Simulation summary

ωB97X-D3(BJ) predicts that gas-phase ligand exchange between SnCl$_4$ and Zn(C$_2$H$_5$)$_2$ to form Sn(C$_2$H$_5$)Cl$_3$ and Zn(C$_2$H$_5$)Cl has a Sn-Cl distance (reacting bond in the first reactant) of 2.28 Å, a Sn-Cl Mayer bond order (reacting bond in the first reactant) of 1.04, a Hirshfeld charge on the Sn in the first reactant of 0.56 e, a Zn-C distance (reacting bond in the second reactant) of 1.96 Å, a Zn-C Mayer bond order (reacting bond in the second reactant) of 0.97 and a Hirshfeld charge on the Zn in the second reactant of 0.48 e.
ωB97X-D3(BJ) gives the gas-phase protolysis SnCl2 + HCOOH → Sn(HCOO)Cl + HCl a Sn-Cl distance (reacting bond in the first reactant) of 2.35 Å, a Sn-Cl Mayer bond order (reacting bond in the first reactant) of 1.01, a Hirshfeld charge on the Sn in the first reactant of 0.49 e, a H-O distance (reacting bond in the second reactant) of 0.97 Å and a H-O Mayer bond order (reacting bond in the second reactant) of 0.95.
ωB97X-D3(BJ) predicts that the reactant adduct of the vapor-phase abstraction step SnCl$_2$ + SiH$_3$ → SnCl + SiH$_3$Cl (2S+1 = 2) has a Sn-Cl distance (bond that the reaction breaks) of 2.34 Å, a Sn-Cl Mayer bond order (bond that the reaction breaks) of 0.98, a Si-Cl distance (bond that the reaction forms) of 3.92 Å and a Si-Cl Mayer bond order (bond that the reaction forms) of 0.04.
ωB97X-D3(BJ) predicts that the gas-phase ligand exchange SnCl4 + BH3 → SnHCl3 + BH2Cl has a Sn-Cl distance (reacting bond in the first reactant) of 2.28 Å, a Sn-Cl Mayer bond order (reacting bond in the first reactant) of 1.04, a Hirshfeld charge on the Sn in the first reactant of 0.56 e, a B-H distance (reacting bond in the second reactant) of 1.20 Å, a B-H Mayer bond order (reacting bond in the second reactant) of 0.98 and a Hirshfeld charge on the B in the second reactant of 0.18 e.